Computed values

Compound  Symmetry  Case  measured  Functional  Remark  Result
Nb1 S7 Se1 Ta3  P3m1  neutral S vacancy (site 5 of 7), 36-atom cell, from the pure elements  -  r2SCAN+D3(BJ)  -  E_f 2.8 eV
Al1 As1  -  -  band gap 2.17 eV (indirect, approximate)  HSE06+D3(BJ)  -  calculated band gap 2.2 eV
Mg3ZnO4  -  (100) film, about 8 Å thick  -  HSE06@PBE  -  ionization potential 6.2 eV
Ga2 S1 Se1  Cm  2D sheet, 2 layers  -  PBE+D3(BJ)  doubtful  directionally averaged hole effective mass (harmonic mean) 2.930 mₑ
Pt1 Ru1(112̄0)  P6̄m2  5.5 Å film  -  PET-OMat-S (machine-learned potential)  -  surface energy 2.3 J/m²
beta-GaN(110)  -  6.4 Å film  -  PBEsol  -  ⟨dNN⟩ 1.884 Å; extent of the slab's atomic coordinates along the surface normal 4.832 Å; minimum distance between any two atoms 1.844 Å
N1 Nb1 Ta1(100)  P4/nmm  7.9 Å film  -  PBE  -  electronic density of states near the Fermi level (within about 0.2 eV) 0.729 states/eV per atom
Mg2CdZnTe4  Cm  neutral Te vacancy (next to 1 Cd, 2 Mg and 1 Zn), 32-atom cell  -  PBE0  -  calculated largest gap near EF 2.949 eV; calculated energy gap between occupied and unoccupied states 2.949 eV